First-principles data

## S1 Se3 Sn1 Ti1, nanosheet, +2% uniaxial strain along the shortest lattice vector
PET-MAD-S 1.6 (machine-learned potential) results
E(ε) − E(0): 2.423 meV atom⁻¹
σ$_{2D}$ (uniaxial, tensile positive): 0.973 N/m